Calculated properties

gaseous GeCl2(NMe3), name: dichloro(trimethylamine)germanium by binary-encounter-Bethe (BEB) theory on G0W0 levels//ωB97X-D3(BJ) (remark: not checked against measurements) -> total electron-impact ionization cross section at 70 eV 22.3 Å², total electron-impact ionization cross section at 100 eV 21.3 Å², total electron-impact ionization cross section at 200 eV 16.4 Å², total electron-impact ionization cross section at 500 eV 9.37 Å², total electron-impact ionization cross section at 1000 eV 5.62 Å²
gaseous Rh(OAc), name: (acetato)rhodium by binary-encounter-Bethe (BEB) theory on G0W0 levels//ωB97X-D3(BJ) (remark: not checked against measurements) -> total electron-impact ionization cross section at 70 eV 15.4 Å², total electron-impact ionization cross section at 100 eV 15.3 Å², total electron-impact ionization cross section at 200 eV 12.7 Å², total electron-impact ionization cross section at 500 eV 7.73 Å², total electron-impact ionization cross section at 1000 eV 4.76 Å²
gaseous HfFCl2, name: dichlorofluorohafnium by binary-encounter-Bethe (BEB) theory on G0W0 levels//ωB97X-D3(BJ) (remark: not checked against measurements) -> total electron-impact ionization cross section at 70 eV 12.0 Å², total electron-impact ionization cross section at 100 eV 11.7 Å², total electron-impact ionization cross section at 200 eV 9.33 Å², total electron-impact ionization cross section at 500 eV 5.52 Å², total electron-impact ionization cross section at 1000 eV 3.36 Å²
gaseous GeHI2, name: diiodogermyl radical by binary-encounter-Bethe (BEB) theory on G0W0 levels//ωB97X-D3(BJ) (remark: not checked against measurements) -> total electron-impact ionization cross section at 70 eV 15.1 Å², total electron-impact ionization cross section at 100 eV 13.6 Å², total electron-impact ionization cross section at 200 eV 9.70 Å², total electron-impact ionization cross section at 500 eV 5.24 Å², total electron-impact ionization cross section at 1000 eV 3.07 Å²
gaseous Mo(tBu)Cl5, name: (tert-butyl)pentachloromolybdenum by binary-encounter-Bethe (BEB) theory on G0W0 levels//ωB97X-D3(BJ) (remark: not checked against measurements) -> total electron-impact ionization cross section at 70 eV 34.9 Å², total electron-impact ionization cross section at 100 eV 33.5 Å², total electron-impact ionization cross section at 200 eV 25.9 Å², total electron-impact ionization cross section at 500 eV 14.9 Å², total electron-impact ionization cross section at 1000 eV 8.94 Å²
gaseous SnBrI, name: bromoiodotin by binary-encounter-Bethe (BEB) theory on G0W0 levels//ωB97X-D3(BJ) (remark: not checked against measurements) -> total electron-impact ionization cross section at 70 eV 14.3 Å², total electron-impact ionization cross section at 100 eV 13.0 Å², total electron-impact ionization cross section at 200 eV 9.26 Å², total electron-impact ionization cross section at 500 eV 5.01 Å², total electron-impact ionization cross section at 1000 eV 2.93 Å²
gaseous Cu(thd)2, name: bis(2,2,6,6-tetramethyl-3,5-heptanedionato)copper by binary-encounter-Bethe (BEB) theory on Hartree-Fock orbitals with an ωB97M-V threshold (remark: not checked against measurements) -> total electron-impact ionization cross section at 70 eV 58.7 Å², total electron-impact ionization cross section at 100 eV 58.4 Å², total electron-impact ionization cross section at 200 eV 47.9 Å², total electron-impact ionization cross section at 500 eV 29.0 Å², total electron-impact ionization cross section at 1000 eV 17.8 Å²
gaseous RuI(CO)3, name: tricarbonyliodoruthenium by binary-encounter-Bethe (BEB) theory on G0W0 levels//ωB97X-D3(BJ) (remark: not checked against measurements) -> total electron-impact ionization cross section at 70 eV 20.1 Å², total electron-impact ionization cross section at 100 eV 19.6 Å², total electron-impact ionization cross section at 200 eV 15.8 Å², total electron-impact ionization cross section at 500 eV 9.49 Å², total electron-impact ionization cross section at 1000 eV 5.81 Å²
gaseous Mo(OAc)2, name: bis(acetato)molybdenum by binary-encounter-Bethe (BEB) theory on G0W0 levels//ωB97X-D3(BJ) (remark: not checked against measurements) -> total electron-impact ionization cross section at 70 eV 21.3 Å², total electron-impact ionization cross section at 100 eV 21.3 Å², total electron-impact ionization cross section at 200 eV 17.7 Å², total electron-impact ionization cross section at 500 eV 10.8 Å², total electron-impact ionization cross section at 1000 eV 6.63 Å²
gaseous GaCl2(NH3), name: amminedichlorogallium by binary-encounter-Bethe (BEB) theory on G0W0 levels//ωB97X-D3(BJ) (remark: not checked against measurements) -> total electron-impact ionization cross section at 70 eV 13.5 Å², total electron-impact ionization cross section at 100 eV 13.0 Å², total electron-impact ionization cross section at 200 eV 10.3 Å², total electron-impact ionization cross section at 500 eV 6.22 Å², total electron-impact ionization cross section at 1000 eV 3.86 Å²
gaseous Ge(allyl)Me3, name: (allyl)trimethylgermane by binary-encounter-Bethe (BEB) theory on G0W0 levels//ωB97X-D3(BJ) (remark: not checked against measurements) -> total electron-impact ionization cross section at 70 eV 21.8 Å², total electron-impact ionization cross section at 100 eV 20.8 Å², total electron-impact ionization cross section at 200 eV 16.1 Å², total electron-impact ionization cross section at 500 eV 9.22 Å², total electron-impact ionization cross section at 1000 eV 5.53 Å²
gaseous GaMe2(iBu), name: isobutyldimethylgallium by binary-encounter-Bethe (BEB) theory on G0W0 levels//ωB97X-D3(BJ) (remark: not checked against measurements) -> total electron-impact ionization cross section at 70 eV 21.9 Å², total electron-impact ionization cross section at 100 eV 21.2 Å², total electron-impact ionization cross section at 200 eV 16.8 Å², total electron-impact ionization cross section at 500 eV 10.0 Å², total electron-impact ionization cross section at 1000 eV 6.14 Å²
gaseous SiF3(OPh), name: trifluoro(phenoxy)silane by binary-encounter-Bethe (BEB) theory on G0W0 levels//ωB97X-D3(BJ) (remark: not checked against measurements) -> total electron-impact ionization cross section at 70 eV 19.4 Å², total electron-impact ionization cross section at 100 eV 19.6 Å², total electron-impact ionization cross section at 200 eV 16.5 Å², total electron-impact ionization cross section at 500 eV 10.2 Å², total electron-impact ionization cross section at 1000 eV 6.29 Å²
gaseous CoF(CO)2, name: dicarbonylfluorocobalt by binary-encounter-Bethe (BEB) theory on G0W0 levels//ωB97X-D3(BJ) (remark: not checked against measurements) -> total electron-impact ionization cross section at 70 eV 10.4 Å², total electron-impact ionization cross section at 100 eV 10.9 Å², total electron-impact ionization cross section at 200 eV 9.98 Å², total electron-impact ionization cross section at 500 eV 6.66 Å², total electron-impact ionization cross section at 1000 eV 4.28 Å²
gaseous ReO2Cl, name: chlorodioxorhenium by binary-encounter-Bethe (BEB) theory on G0W0 levels//ωB97X-D3(BJ) (remark: not checked against measurements) -> total electron-impact ionization cross section at 70 eV 10.6 Å², total electron-impact ionization cross section at 100 eV 10.6 Å², total electron-impact ionization cross section at 200 eV 8.80 Å², total electron-impact ionization cross section at 500 eV 5.36 Å², total electron-impact ionization cross section at 1000 eV 3.30 Å²
gaseous MgEt(OH), name: ethyl(hydroxo)magnesium by binary-encounter-Bethe (BEB) theory on G0W0 levels//ωB97X-D3(BJ) (remark: not checked against measurements) -> total electron-impact ionization cross section at 70 eV 11.4 Å², total electron-impact ionization cross section at 100 eV 11.0 Å², total electron-impact ionization cross section at 200 eV 8.59 Å², total electron-impact ionization cross section at 500 eV 4.99 Å², total electron-impact ionization cross section at 1000 eV 3.01 Å²
gaseous InBr, name: indium monobromide by binary-encounter-Bethe (BEB) theory on G0W0 levels//ωB97X-D3(BJ) (remark: not checked against measurements) -> total electron-impact ionization cross section at 70 eV 9.21 Å², total electron-impact ionization cross section at 100 eV 8.67 Å², total electron-impact ionization cross section at 200 eV 6.73 Å², total electron-impact ionization cross section at 500 eV 3.98 Å², total electron-impact ionization cross section at 1000 eV 2.43 Å²
gaseous MnBr(CO)5, name: bromopentacarbonylmanganese by binary-encounter-Bethe (BEB) theory on G0W0 levels//ωB97X-D3(BJ) (remark: not checked against measurements) -> total electron-impact ionization cross section at 70 eV 22.0 Å², total electron-impact ionization cross section at 100 eV 22.4 Å², total electron-impact ionization cross section at 200 eV 19.1 Å², total electron-impact ionization cross section at 500 eV 11.9 Å², total electron-impact ionization cross section at 1000 eV 7.40 Å²